| compound | space group | system | functional | remark | result |
|---|---|---|---|---|---|
| Ti | P6_3/mmc | under uniaxial tension along [10-10], all other stress components relaxed | r2SCAN | in r2SCAN the structure is unstable, or nearly so, even before it's strained; run without spin, though a magnetic state lies lower at the highest stress | strain energy (at 15% tensile strain) 111.4 meV/atom; strain energy (at 17.5% tensile strain) 139.8 meV/atom; strain energy (at 20% tensile strain) 169.0 meV/atom; strain energy (at 22.5% tensile strain) 197.7 meV/atom; strain energy (at 25% tensile strain) 224.8 meV/atom |
| low-density amorphous InGaZnO4 (5.24 g/cm³) | - | Zn atom (bonded to 3 O; to 4 O without the defect; 2.18 Å from the defect) at an O vacancy (charge 0; the missing O was bonded to 2 Ga and 1 Zn; nearest metals Ga at 1.4 Å, Ga at 1.6 Å, Zn at 2.2 Å, Ga at 3.3 Å and In at 3.3 Å) | r2SCAN | not checked against measurements; a learned potential made the glass; with the core hole its sign may differ | initial-state Zn 1s binding-energy shift (relative to its element's mean in the defect-free film) 0.73 eV; initial-state Zn 1s binding-energy shift (relative to the same atom without the defect) 0.96 eV |
| aqueous species Ga(NH3)3(H2O)3³⁺ | - | S = 0 state in an octahedral environment | ωB97M-V/SMD//B3LYP-D4 with no outer waters | - | Wiberg bond order from Ga to ammonia 0.47; Wiberg bond order from Ga to water 0.36 |
| Ta-decorated (11-23)[1-100] symmetric tilt grain boundary in hcp Ru | - | Ru-site substitution, solute areal density 3.63 nm⁻² | PBEsol + Landauer transport | the same calculation in r2SCAN missed its lab check on pure metals' clean boundaries; may not be converged | specific resistance added to the clean boundary's 0.037 fΩ m²; specific resistance 0.685 fΩ m²; mean electron reflection probability 54.2 %; Landauer conductance per area 0.7922 ×10¹⁵ S/m² |
| H-terminated Si(111) (one H per surface Si atom) | - | reaction Si-H* + Si2Cl6 → Si-Si(SiCl3)Cl2* + HCl (ligand exchange on a hydrogen-ended surface; SiCl3 = trichlorosilyl), 1.15 nm² surface cell | HSE06-D3(BJ)//r2SCAN+rVV10 with a ωB97M-V cluster correction | not checked against measurements | adsorption energy before reaction (negative if bound) -0.46 eV; reaction energy (from the separated reactants to the separated products) 0.38 eV; reaction energy (from the separated reactants to the adsorbed products, before desorption) 0.16 eV; desorption energy of the gaseous product 0.22 eV |
| amorphous In-Ga-Zn oxide (In:Ga:Zn = 4:1:1) | - | In atom (bonded to 5 O at 2.08 to 2.17 Å) (the lower in coupling of 2 such), defect-free, quenched sample 2 | r2SCAN with semicore states | such values missed their lab check, which had only other elements; a learned potential made the glass; the sign means little, as η is near 1 | quadrupole coupling C_Q of ¹¹⁵In 104 MHz |
| dehydrated a-SiO2 (1.4 free OH nm⁻², strained and exposed Si) | - | reaction HfCl4 → HfCl3* + Cl* at a full inhibitor layer of butanethiol (bound by BuSH → C4H9S* + H*; 0.7 per nm²), surface cell area 1.45 nm², p = 10 Pa | transition-state theory on optB88-vdW//r2SCAN+rVV10 | not checked against measurements; from a constrained structure, not a true saddle; one patch of a glass that a learned potential made; the slab has a lower form; with estimated vibrations | log10 of the rate constant of the reaction from the adsorbed state in s⁻¹ (250 °C) 11.3 |
| wurtzite AlN with Zn on 16.7% of the cation sites and Ti on 16.7% of the cation sites | - | (0001) film at +3% biaxial strain, one quasi-random Al32Zn8Ti8N48 cell, single domain | PBEsol | not checked against measurements | elastic constant C11 285 GPa; elastic constant C12 112 GPa; elastic constant C13 115 GPa; elastic constant C33 184 GPa; elastic constant C44 100 GPa |
| β-Si3N4 | P63/m | P on Si's site next to interstitial H, net spin 0 μB at charge +2 and 1 μB at charge +1, in a metastable form at charge +2 | HISS | a lower electronic state was found; it has rearranged away from the named sites; one charge is never the lowest (negative U); the pair isn't bound at some charges; such values missed their lab check | relaxation energy (charge +2, from the geometry of charge +1) 4.95 eV |
| clean Ge(001)-2×1, strained by +1.5% in its plane | - | reaction PH3(g) → PH2* + H* (dissociative adsorption) at the two atoms of one dimer (bare Ge and bare Ge), 2.64 nm² cell | transition-state theory on r2SCAN+rVV10 | this method missed its lab check on barriers | log10 of the rate of crossing the barrier in s⁻¹ (from the gas at 1 Torr, per free site, 300 °C) 3.9; log10 of the rate of crossing the barrier in s⁻¹ (from the gas at 1 Torr, per free site, 400 °C) 3.6; log10 of the rate of crossing the barrier in s⁻¹ (from the gas at 1 Torr, per free site, 500 °C) 3.5; log10 of the rate constant of crossing the barrier in s⁻¹ (from the adsorbed state, 300 °C) 5.9; log10 of the rate constant of crossing the barrier in s⁻¹ (from the adsorbed state, 400 °C) 6.8; log10 of the rate constant of crossing the barrier in s⁻¹ (from the adsorbed state, 500 °C) 7.6 |
| amorphous InZnO_x (In/Zn = 1/5) | - | In atom (bonded to 5 O; 2.32 Å from the defect) at an O vacancy (charge +2; the missing O was bonded to 3 In; nearest metals In at 2.1 Å, In at 2.3 Å, In at 2.9 Å, Zn at 2.9 Å and Zn at 3.1 Å) | r2SCAN | such values missed their lab check, which had only other elements; a learned potential made the glass; includes a lasting rearrangement of the glass | quadrupole coupling C_Q of ¹¹⁵In -238 MHz; field-gradient asymmetry η 0.66 |
| amorphous In-Ga-Zn oxide (In:Ga:Zn = 2:2:1) | - | O atom (bonded to 1 In, 1 Ga and 2 Zn; 2.98 Å from the defect) at interstitial H (charge -1; as a hydroxyl; nearest metals In at 2.5 Å, In at 2.7 Å, Ga at 2.8 Å, In at 2.8 Å and In at 2.9 Å) | r2SCAN | such values missed their lab check; a learned potential made the glass; metals trap two of the electrons, and in HSE06 such forms are almost never as stable as charge +1 | quadrupole coupling C_Q of ¹⁷O 2.38 MHz; field-gradient asymmetry η 0.46 |
| amorphous HfO2 with 6.7 OH/nm² | - | reaction O-[C4H12NSi]* + Hf(MeCp)2Me2 → O-Hf(MeCp)2Me* + [C4H12NSi]Me (Hf(MeCp)2Me2 = dimethylbis(methylcyclopentadienyl)hafnium) at a full inhibitor layer of bis(dimethylamino)dimethylsilane (bound by SiMe2(NMe2)2 + H* → SiC4H12N* + C2H7N; 1.7 per nm²), 1.19 nm² surface unit cell | rev-vdW-DF2//r2SCAN+rVV10 | not checked against measurements; from a constrained structure, not a true saddle; one patch of a glass that a learned potential made; other bonds change too | transition-state energy (relative to the separated reactants) 3.15 eV |
| gas-phase dissociative ionization e⁻ + WCl5(NHMe2) → WCl4(NHMe2) + Cl⁺ + 2 e⁻ | - | - | B2GP-PLYP-D3(BJ)//ωB97X-D3(BJ) | not checked against measurements | thermochemical threshold energy at 0 K 15.73 eV |
| gaseous CuH(acac) | - | name: (acetylacetonato)hydridocopper | ωB97X-D3(BJ) | - | zero-point energy 3.278 eV |
| amorphous In-Ga-Zn oxide (In:Ga:Zn = 1:3:2) | - | Ga atom (bonded to 5 O; to 4 O without the defect; 3.78 Å from the defect) at interstitial H (charge -1; as H on metal; nearest metals Zn at 1.7 Å, Zn at 1.7 Å, Zn at 2.4 Å, Zn at 3.1 Å and In at 3.1 Å) | LAK on r2SCAN geometries | such values missed their lab check; a learned potential made the glass; usually not the lowest form at this charge | quadrupole coupling C_Q of ⁷¹Ga 9.7 MHz |
| gas-phase reaction TaEtF4 → TaEtF3 + F | - | - | a collision-limit estimate on r2SCAN-D4//PBE0-D3(BJ) | not checked against measurements | log10 of an upper bound on the high-pressure rate constant in s⁻¹ (200 °C) -48.3; log10 of an upper bound on the high-pressure rate constant in s⁻¹ (300 °C) -36.8; log10 of an upper bound on the high-pressure rate constant in s⁻¹ (400 °C) -28.7 |
| zincblende GaAs | - | Nb on the Ga site, neutral defect with 2 unpaired electrons, concentration 1 × 10²⁰ cm⁻³ | PBEsol (partly with r2SCAN force constants) + T-matrix and Boltzmann transport | the same calculation in r2SCAN missed its lab check; leaves out scattering by the defect's spin or reorientation; from a small supercell, whose images affect the defect strongly | mean phonon-defect scattering rate from the mass change alone (0.5 THz) 0.0016 ns⁻¹; mean phonon-defect scattering rate from the mass change alone (1 THz) 0.035 ns⁻¹; mean phonon-defect scattering rate from the mass change alone (1.5 THz) 0.42 ns⁻¹; mean phonon-defect scattering rate from the mass change alone (2 THz) 3.6 ns⁻¹; mean phonon-defect scattering rate from the mass change alone (3 THz) 3.4 ns⁻¹; mean phonon-defect scattering rate from the mass change alone (4 THz) 0.79 ns⁻¹ |
| Ga2O3 in the amorphous phase | - | H atom (nearest O at 0.996 and 2.70 Å; its O has Ga at 1.91 Å (which has 5 O), Ga at 2.02 Å (6 O), Ga at 2.33 Å (5 O)) at interstitial H (charge 0; as a hydroxyl; nearest metals Ga at 2.1 Å, Ga at 2.5 Å, Ga at 2.6 Å, Ga at 3.0 Å and Ga at 3.0 Å) | LAK on r2SCAN geometries | not checked against measurements; a learned potential made the glass; it may ionize in a larger cell; this form is never the stable one in HSE06 | isotropic ¹H hyperfine coupling -8.3 MHz; principal ¹H hyperfine value (smallest in size) -31.3 MHz; principal ¹H hyperfine value (middle in size) -35.0 MHz; principal ¹H hyperfine value (largest in size) 41.5 MHz |
| atomic nitrogen incorporated interstitially just below the (111)-oriented Ir surface | - | areal nitrogen concentration 1.7 nm⁻², lowest-energy configuration with the atom 2.15–4.3 Å below the surface | rev-vdW-DF2 | - | vibrational frequency of N in the fixed host (lowest of three modes) 681 cm⁻¹; vibrational frequency of N in the fixed host (middle of three modes) 683 cm⁻¹; vibrational frequency of N in the fixed host (highest of three modes) 754 cm⁻¹ |
| Si0.5Ge0.5(100)(2×1) with two H per dimer (one on each atom) | - | etch step (*Si)SiF3 + HF(g) + H2O(g) → *SiH + H2O(g) + SiF4(g) (HF breaking the last Si-Si back bond, with H2O as the proton's relay; once the site has reacted with 2 HF), cleaving the 2.33 Å bond of the Si initially bound to F (1.58, 1.59, 1.59 Å) and a second Si (2.33 Å), 1.22 nm² slab cell | HSE06-D3(BJ)//r2SCAN+rVV10 | r2SCAN+rVV10 missed its lab check on barriers; a higher saddle may lie on the way; may include the relief of strain in an etched pit; one random arrangement of the alloy; the saddle covers only a later part of the step; the saddle covers only part of the step | reverse barrier (from the adsorbed products) 2.69 eV |
| an O vacancy in amorphous Ga-Zn oxide (Ga:Zn = 1:5) | - | 150-atom sample no. 2 | HISS + transition-state theory with r2SCAN prefactors | a learned potential made the glass; not checked against measurements | log10 of the defect's diffusivity in cm²/s (charge +2, at 100 °C) -26.0; log10 of the defect's diffusivity in cm²/s (charge +2, at 200 °C) -20.7; log10 of the defect's diffusivity in cm²/s (charge +2, at 300 °C) -17.3; log10 of the defect's diffusivity in cm²/s (charge +2, at 400 °C) -14.8 |
| Sc + Ta system (two neutral atoms in free space) | - | energies in the center-of-mass system, classical scattering by the repulsive branch of the lowest state identified | scalar-relativistic MP2 | not checked against measurements; less sure, as one determinant describes the pair poorly; far from CCSD(T), as second order isn't enough | momentum-transfer cross section (at 100 eV) 4.05 Å²; momentum-transfer cross section (at 300 eV) 2.59 Å²; momentum-transfer cross section (at 1000 eV) 1.45 Å²; momentum-transfer cross section (at 3000 eV) 0.769 Å² |
| Au cluster with 2 atoms on θ-TaN(0001), the next N sites being fully occupied by NH | - | unreacted with the surface | RPBE | the same calculation in r2SCAN+rVV10 missed its lab check; an idealized termination | energy of the heaped or upright form less the flat-lying form -0.10 eV |